First-principles data

Bi2S3, 2D sheet, parallel-stacked bilayer, S on top of S
functional: PBE+D3
ionisation energy: 6.4 eV

MoSTe (space group P63mc)
functional: GW (G0W0 from PBE)
calculated E_gap: 0.7 eV

AlVSe2S2 (space group Pm), (1,1) superlattice
functional: PBE+D3(BJ)
average volume per atom: 19 Å³ per atom

Ta2SiS2, 2D sheet
functional: DFT-r2SCAN
WF: 5.2 eV